DFT results

trigonal W2Ta2S3Te4Se [P3m1, No. 156]
functional: DFT-LDA
remark: doubtful: it includes the strain energy of another functional's geometry
excess enthalpy over a mechanical mixture of P3m1 W2Ta2S3Se5 and P3m1 W2Ta2S3Te5: 8.773 meV/atom